HSEsol+SOC run on Sr2AuCu (010) (space group P21/m), film thickness 6.7 Å finished: WF = 2.83 eV
r2SCAN meta-GGA run on K3TiTa2O9 (space group P-3m1), neutral titanium antisite on the tantalum site (Ti_Ta), 30-atom supercell finished: mean radial displacement of the defect's first coordination shell (positive outward) = -0.011 Å, maximum host-atom displacement = 0.075 Å